DFT results

| compound | symmetry | case | functional | remark | result |
|---|---|---|---|---|---|
| HfTi3N2 | Amm2 | -0.5% uniaxial strain along [010] | RPBE | - | density of states within about 0.2 eV of the Fermi level 0.503 states/eV per atom; energy relative to the unstrained cell 0.331 meV/atom; uniaxial stress, positive in tension -1.468 GPa |
| NbHfN<sub>2</sub> | #141 | - | DFT-LDA | - | density of states within about 0.2 eV of the Fermi level 0.440 states/eV per atom |
| ZrTiSe2Te2 | P2/m | - | PBE+D3(BJ) | - | density of states within about 0.2 eV of the Fermi level 0.300 states/eV per atom |
| AuSbTe<sub>2</sub> | #160 | -1.5% (0001) biaxial strain | GGA-PBE | - | density of states within about 0.2 eV of the Fermi level 0.599 states/eV per atom; mean Fermi velocity 7.999 10⁵ m/s; mean in-plane stress, positive in tension -0.646 GPa |
| ReTiS<sub>4</sub> | #187 | at 1.5 GPa | rev-vdW-DF2 | - | density of states within about 0.2 eV of the Fermi level 0.720 states/eV per atom; spin polarisation near the Fermi level 18.40 %; largest spin moment on one atom 0.178 μB |
| PtIr<sub>7</sub> | #65 | +2.4% equibiaxial strain in (010), other strain components zero | vdW-DF-C09 | - | density of states within about 0.2 eV of the Fermi level 1.105 states/eV per atom; energy relative to the unstrained cell 40.00 meV/atom; mean in-plane stress, positive in tension 17.00 GPa |
| NiPt<sub>3</sub>Si<sub>4</sub> | #6 | +2% (001) biaxial strain | RPBE | - | density of states within about 0.2 eV of the Fermi level 0.263 states/eV per atom |
| 1T-NbSe<sub>2</sub> | - | - | DFT-LDA | - | density of states within about 0.2 eV of the Fermi level 0.528 states/eV per atom; mean Fermi velocity 5.335 10⁵ m/s |
| SiTi | #119 | - | optB86b-vdW | - | density of states within about 0.2 eV of the Fermi level 0.401 states/eV per atom; mean Fermi velocity 3.999 10⁵ m/s |
| SnTiSe<sub>2</sub>Te<sub>2</sub> | - | isolated sheet | GGA-PBEsol | - | density of states within about 0.2 eV of the Fermi level 0.421 states/eV per atom |
| NbTiGe<sub>2</sub>Si<sub>2</sub> | #5 | uniaxial strain ∥ [100]: -1% | GGA-PBE | - | density of states within about 0.2 eV of the Fermi level 0.275 states/eV per atom |
| Ti4TeS3 | P-6m2 | +1.5% shear strain between [1-100] and [11-20] | GFN1-xTB (tight binding) | - | density of states within about 0.2 eV of the Fermi level 4.507 states/eV per atom |
| NiMo<sub>2</sub>TiSi<sub>4</sub> | #6 | uniaxial strain ∥ [100]: -2% | r²SCAN+rVV10 | - | density of states within about 0.2 eV of the Fermi level 0.445 states/eV per atom |
| Al<sub>4</sub>Ni<sub>2</sub>CoTi | #6 | - | WC | - | density of states within about 0.2 eV of the Fermi level 0.591 states/eV per atom |
| InNiZr<sub>2</sub>Zn | #65 | in the LiZr<sub>2</sub>NiIn lattice | SCAN | - | density of states within about 0.2 eV of the Fermi level 0.539 states/eV per atom |
| Si<sub>5</sub>CGe<sub>4</sub> | #160 | +1% (0001) biaxial strain | GGA-PBE | - | density of states within about 0.2 eV of the Fermi level 0.066 states/eV per atom; energy relative to the unstrained cell 2.219 meV/atom; mean in-plane stress, positive in tension 1.812 GPa |
| CoMnSr<sub>2</sub>O<sub>6</sub> | #123 | -1.5% (110) biaxial strain | GGA-PBE | - | density of states within about 0.2 eV of the Fermi level 0.589 states/eV per atom; spin polarisation near the Fermi level 5.04 %; largest spin moment on one atom 2.302 μB; energy relative to the unstrained cell 4.921 meV/atom; mean in-plane stress, positive in tension -4.849 GPa |
| AlB2-type HfB<sub>2</sub> | #191 | - | DFT-LDA | - | density of states within about 0.2 eV of the Fermi level 0.097 states/eV per atom |
| MoSnS<sub>2</sub>Se<sub>2</sub> | #156 | - | rev-vdW-DF2 | doubtful | density of states within about 0.2 eV of the Fermi level 0.239 states/eV per atom |
| NbTaHfN<sub>3</sub> | #44 | at 8 GPa | GGA-PBEsol | - | density of states within about 0.2 eV of the Fermi level 0.329 states/eV per atom |
| TiHf<sub>2</sub>CN<sub>2</sub> | #107 | +0.5% (001) biaxial strain | GGA-PBEsol | - | density of states within about 0.2 eV of the Fermi level 0.321 states/eV per atom; energy relative to the unstrained cell 1.097 meV/atom; mean in-plane stress, positive in tension 3.214 GPa |
| ordered Sn<sub>0.125</sub>Si<sub>0.875</sub> | #156 | +2% (0001) biaxial strain | optB88-vdW | - | density of states within about 0.2 eV of the Fermi level 0.072 states/eV per atom |
| Ti2PdZn | P4/mmm | - | GGA-PBE | - | density of states within about 0.2 eV of the Fermi level 1.113 states/eV per atom; mean Fermi velocity 2.586 10⁵ m/s |
| AlGaNP | #25 | -2% (001) biaxial strain | AM05 | doubtful | density of states within about 0.2 eV of the Fermi level 0.077 states/eV per atom |